DFT results

According to r2SCAN, an In atom (bonded to 5 O; 3.51 Å from the defect) at interstitial H (charge -1; as H on metal; nearest metals Ga at 1.5 Å, In at 2.5 Å, Ga at 2.6 Å, Ga at 3.1 Å and In at 3.4 Å) in amorphous In-Ga-O with In:Ga = 2:1 (remark: not checked against measurements; a learned potential made the glass; usually not the lowest form at this charge; includes a lasting rearrangement of the glass; without the cell's charged background, about 0.2 eV higher per unit of positive charge; with the core hole its sign may differ) has an initial-state In 1s binding-energy shift (relative to its element's mean in the defect-free film) of -0.04 eV and an initial-state In 1s binding-energy shift (relative to the same atom without the defect) of -0.11 eV.

At the r2SCAN level, an In atom (bonded to 5 O and 1 H; to 6 O without the defect; 2.37 Å from the defect) at an O vacancy with one H 2.8 Å away (charge -1; as H on metal; the missing O was bonded to 3 In and 1 Ga; the metals nearest to the vacant site are Ga at 1.4 Å, In at 2.0 Å, In at 2.5 Å, In at 3.6 Å and Ga at 3.9 Å) in amorphous InGaZnO_x (In/Ga/Zn molar ratio 3/1/1) (remark: not checked against measurements; a learned potential made the glass; metals trap two of the electrons, and in HSE06 such forms are almost never as stable as charge +1; without the cell's charged background, about 0.2 eV higher per unit of positive charge; with the core hole its sign may differ) shows an initial-state In 1s binding-energy shift (relative to its element's mean in the defect-free film) of 0.07 eV and an initial-state In 1s binding-energy shift (relative to the same atom without the defect) of 0.23 eV.

At the r2SCAN level, an In atom (bonded to 6 O; 3.79 Å from the defect) at an O vacancy holding two H (charge 0; as two H on metals; the missing O was bonded to 1 In and 2 Ga; nearest metals Ga at 1.6 Å, Ga at 2.1 Å, In at 2.4 Å, Ga at 3.2 Å and Ga at 3.6 Å) in amorphous In-Ga oxide (In:Ga = 1:5) (remark: not checked against measurements; a learned potential made the glass; with the core hole its sign may differ) shows an initial-state In 1s binding-energy shift (relative to its element's mean in the defect-free film) of 0.11 eV and an initial-state In 1s binding-energy shift (relative to the same atom without the defect) of -0.06 eV.

At the r2SCAN level, an In atom (bonded to 5 O; 2.97 Å from the defect) at an O vacancy with one H 2.5 Å away (charge -1; as H on metal; the missing O was bonded to 4 In; the metals nearest to the vacant site are In at 1.9 Å, In at 2.0 Å, In at 2.5 Å, In at 2.7 Å and Ga at 3.6 Å) in low-density amorphous InGaZnO4 (5.53 g/cm³) (remark: not checked against measurements; a learned potential made the glass; metals trap two of the electrons, and in HSE06 such forms are almost never as stable as charge +1; includes a lasting rearrangement of the glass; without the cell's charged background, about 0.2 eV higher per unit of positive charge; with the core hole its sign may differ) shows an initial-state In 1s binding-energy shift (relative to its element's mean in the defect-free film) of -0.40 eV and an initial-state In 1s binding-energy shift (relative to the same atom without the defect) of -0.32 eV.

According to r2SCAN, an In atom (bonded to 5 O; 3.07 Å from the defect) at interstitial H (charge -1; as a hydroxyl; nearest metals In at 2.4 Å, Zn at 2.4 Å, In at 2.5 Å, Ga at 2.6 Å and In at 3.1 Å) in amorphous InGaZnO_x (In/Ga/Zn molar ratio 3/2/1) (remark: not checked against measurements; a learned potential made the glass; metals trap two of the electrons, and in HSE06 such forms are almost never as stable as charge +1; without the cell's charged background, about 0.2 eV higher per unit of positive charge; with the core hole its sign may differ) has an initial-state In 1s binding-energy shift (relative to its element's mean in the defect-free film) of -0.20 eV and an initial-state In 1s binding-energy shift (relative to the same atom without the defect) of 0.10 eV.

According to r2SCAN, an In atom (with a share of the trapped electrons; neighbours O at 2.08, 2.22 and 2.26 Å; nearest metal In at 2.93 Å; 3.18 Å from the defect) at interstitial H (charge -1; as a hydroxyl; nearest metals In at 2.4 Å, In at 2.6 Å, In at 2.6 Å, In at 2.9 Å and In at 2.9 Å) in amorphous In2O3 (remark: not checked against measurements; a learned potential made the glass; it may ionize in a larger cell; metals trap two of the electrons, and in HSE06 such forms are almost never as stable as charge +1; includes a lasting rearrangement of the glass; without the cell's charged background, about 0.2 eV higher per unit of positive charge; with the core hole its sign may differ) has an initial-state In 1s binding-energy shift (relative to its element's mean in the defect-free film) of 0.40 eV and an initial-state In 1s binding-energy shift (relative to the same atom without the defect) of 0.18 eV.

According to r2SCAN, an In atom (neighbours O at 2.03, 2.09, 2.13, 2.29 and 2.35 Å; nearest metal In at 3.13 Å; 2.31 Å from the defect) at an O vacancy (charge +2; the missing O was bonded to 3 In; nearest metals In at 2.0 Å, In at 2.3 Å, Zn at 3.3 Å, In at 3.3 Å and In at 3.6 Å) in amorphous In-Zn-O with In:Zn = 2:1 (remark: not checked against measurements; a learned potential made the glass; the structure isn't a minimum in HSE06; includes a lasting rearrangement of the glass; without the cell's charged background, about 0.2 eV higher per unit of positive charge; with the core hole its sign may differ) has an initial-state In 1s binding-energy shift (relative to its element's mean in the defect-free film) of 0.26 eV and an initial-state In 1s binding-energy shift (relative to the same atom without the defect) of 0.50 eV.

At the r2SCAN level, an In atom (bonded to 5 O; 3.96 Å from the defect) at an O vacancy (charge 0; the missing O was bonded to 1 In, 1 Ga and 2 Zn; nearest metals Ga at 1.4 Å, Zn at 1.6 Å, Zn at 1.7 Å, In at 2.7 Å and Zn at 3.3 Å) in amorphous In-Ga-Zn oxide (In:Ga:Zn = 5:1:6) (remark: not checked against measurements; a learned potential made the glass; with the core hole its sign may differ) shows an initial-state In 1s binding-energy shift (relative to its element's mean in the defect-free film) of 0.14 eV and an initial-state In 1s binding-energy shift (relative to the same atom without the defect) of -0.01 eV.

According to r2SCAN, an In atom (bonded to 6 O; 3.44 Å from the defect) at two interstitial H from a split H2 (charge 0; as one H on metal and a hydroxyl; the metals nearest to either H are Zn at 1.6 Å, Zn at 2.4 Å, Zn at 2.4 Å, Zn at 2.5 Å and In at 2.6 Å) in amorphous In-Zn oxide (In:Zn = 1:2) (remark: not checked against measurements; a learned potential made the glass; with the core hole its sign may differ) has an initial-state In 1s binding-energy shift (relative to its element's mean in the defect-free film) of 0.33 eV and an initial-state In 1s binding-energy shift (relative to the same atom without the defect) of 0.07 eV.

According to r2SCAN, an In atom (with a share of the trapped electrons; neighbours O at 2.16, 2.17 and 2.57 Å; H at 1.74 Å; nearest metal In at 2.76 Å; 1.53 Å from the defect) at an O vacancy with one H 2.4 Å away (charge -1; as H on metal; the missing O was bonded to 2 In, 1 Ga and 1 Zn; the metals nearest to the vacant site are In at 1.5 Å, In at 1.8 Å, Zn at 2.6 Å, Ga at 2.9 Å and Zn at 3.7 Å) in amorphous In-Ga-Zn oxide (In:Ga:Zn = 5:1:3) (remark: not checked against measurements; a learned potential made the glass; it may ionize in a larger cell; metals trap two of the electrons, and in HSE06 such forms are almost never as stable as charge +1; without the cell's charged background, about 0.2 eV higher per unit of positive charge; with the core hole its sign may differ) has an initial-state In 1s binding-energy shift (relative to its element's mean in the defect-free film) of 0.04 eV and an initial-state In 1s binding-energy shift (relative to the same atom without the defect) of -0.34 eV.

According to r2SCAN, an In atom (with a share of the trapped electrons; neighbours O at 2.09, 2.11, 2.40 and 2.40 Å; nearest metal In at 2.80 Å; 2.63 Å from the defect) at interstitial H (charge -1; as a hydroxyl; nearest metals In at 2.5 Å, In at 2.5 Å, In at 2.6 Å, In at 2.8 Å and Ga at 3.0 Å) in amorphous In-Ga-O with In:Ga = 1:1 (remark: not checked against measurements; a learned potential made the glass; metals trap two of the electrons, and in HSE06 such forms are almost never as stable as charge +1; includes a lasting rearrangement of the glass; without the cell's charged background, about 0.2 eV higher per unit of positive charge; with the core hole its sign may differ) has an initial-state In 1s binding-energy shift (relative to its element's mean in the defect-free film) of 0.45 eV and an initial-state In 1s binding-energy shift (relative to the same atom without the defect) of 0.55 eV.

At the r2SCAN level, an In atom (bonded to 5 O; 3.78 Å from the defect) at interstitial H (charge -1; as H on metal; nearest metals Ga at 1.6 Å, In at 2.0 Å, In at 3.1 Å, In at 3.3 Å and In at 3.4 Å) in amorphous InGaZnO_x (In/Ga/Zn molar ratio 4/1/1) (remark: not checked against measurements; a learned potential made the glass; usually not the lowest form at this charge; includes a lasting rearrangement of the glass; without the cell's charged background, about 0.2 eV higher per unit of positive charge; with the core hole its sign may differ) shows an initial-state In 1s binding-energy shift (relative to its element's mean in the defect-free film) of 0.05 eV and an initial-state In 1s binding-energy shift (relative to the same atom without the defect) of -0.03 eV.

At the r2SCAN level, an In atom (with a share of the trapped electrons; neighbours O at 2.13, 2.18, 2.21 and 2.23 Å; nearest metal In at 2.81 Å; 3.61 Å from the defect) at an O vacancy holding one H (charge -1; as H on metal; the missing O was bonded to 4 In; nearest metals In at 2.0 Å, In at 2.3 Å, In at 2.3 Å, In at 2.3 Å and In at 3.6 Å) in amorphous In-Ga oxide (In:Ga = 3:1) (remark: not checked against measurements; a learned potential made the glass; it may ionize in a larger cell; metals trap two of the electrons, and in HSE06 such forms are almost never as stable as charge +1; without the cell's charged background, about 0.2 eV higher per unit of positive charge; with the core hole its sign may differ) shows an initial-state In 1s binding-energy shift (relative to its element's mean in the defect-free film) of -0.02 eV and an initial-state In 1s binding-energy shift (relative to the same atom without the defect) of -0.28 eV.

At the r2SCAN level, an In atom (bonded to 5 O and 1 H; to 6 O without the defect; 2.16 Å from the defect) at an O vacancy holding two H (charge +2; as one H on metal and a hydroxyl; the missing O was bonded to 1 In, 2 Ga and 1 Zn; nearest metals Ga at 1.8 Å, Ga at 2.3 Å, In at 2.4 Å, Zn at 2.8 Å and Ga at 3.4 Å) in amorphous InGaZnO_x (In/Ga/Zn molar ratio 2/3/1) (remark: not checked against measurements; a learned potential made the glass; without the cell's charged background, about 0.2 eV higher per unit of positive charge; with the core hole its sign may differ) shows an initial-state In 1s binding-energy shift (relative to its element's mean in the defect-free film) of 0.24 eV and an initial-state In 1s binding-energy shift (relative to the same atom without the defect) of 0.47 eV.

According to r2SCAN, an In atom (with a share of the trapped electrons; neighbours O at 2.05, 2.06 and 2.19 Å; nearest metal In at 2.82 Å; 2.88 Å from the defect) at an O vacancy holding one H (charge -1; as H on metal; the missing O was bonded to 3 In; nearest metals In at 1.7 Å, In at 2.0 Å, In at 2.3 Å, In at 2.9 Å and Zn at 3.4 Å) in amorphous In-Zn-O with In:Zn = 5:1 (remark: not checked against measurements; a learned potential made the glass; the structure isn't a minimum in HSE06; it may ionize in a larger cell; metals trap two of the electrons, and in HSE06 such forms are almost never as stable as charge +1; without the cell's charged background, about 0.2 eV higher per unit of positive charge; with the core hole its sign may differ) has an initial-state In 1s binding-energy shift (relative to its element's mean in the defect-free film) of 0.15 eV and an initial-state In 1s binding-energy shift (relative to the same atom without the defect) of 0.16 eV.

According to r2SCAN, an In atom (bonded to 6 O; 2.81 Å from the defect) at interstitial H (charge +1; as a hydroxyl; nearest metals In at 2.8 Å, Zn at 2.8 Å, In at 2.9 Å, Ga at 3.4 Å and In at 3.7 Å) in amorphous InGaZnO_x (In/Ga/Zn molar ratio 10/1/1) (remark: not checked against measurements; a learned potential made the glass; includes a lasting rearrangement of the glass; without the cell's charged background, about 0.2 eV higher per unit of positive charge; with the core hole its sign may differ) has an initial-state In 1s binding-energy shift (relative to its element's mean in the defect-free film) of -0.30 eV and an initial-state In 1s binding-energy shift (relative to the same atom without the defect) of -0.11 eV.

According to r2SCAN, an In atom (bonded to 5 O; to 6 O without the defect; 2.48 Å from the defect) at an O vacancy holding one H (charge +1; as H on metal; the missing O was bonded to 2 In, 1 Ga and 1 Zn; nearest metals Ga at 1.7 Å, In at 2.2 Å, In at 2.5 Å, Zn at 2.5 Å and Ga at 3.2 Å) in amorphous InGaZnO_x (In/Ga/Zn molar ratio 2/1/3) (remark: not checked against measurements; a learned potential made the glass; without the cell's charged background, about 0.2 eV higher per unit of positive charge; with the core hole its sign may differ) has an initial-state In 1s binding-energy shift (relative to its element's mean in the defect-free film) of 0.12 eV and an initial-state In 1s binding-energy shift (relative to the same atom without the defect) of 0.35 eV.

According to r2SCAN, an In atom (bonded to 6 O; 3.49 Å from the defect) at an O vacancy with one H 3.2 Å away (charge -1; as H on metal; the missing O was bonded to 1 In, 1 Ga and 2 Zn; the metals nearest to the vacant site are Ga at 1.5 Å, In at 1.9 Å, Zn at 2.2 Å, In at 3.0 Å and In at 3.6 Å) in amorphous InGaZnO_x (In/Ga/Zn molar ratio 2/1/2) (remark: not checked against measurements; a learned potential made the glass; metals trap two of the electrons, and in HSE06 such forms are almost never as stable as charge +1; without the cell's charged background, about 0.2 eV higher per unit of positive charge; with the core hole its sign may differ) has an initial-state In 1s binding-energy shift (relative to its element's mean in the defect-free film) of -0.27 eV and an initial-state In 1s binding-energy shift (relative to the same atom without the defect) of -0.24 eV.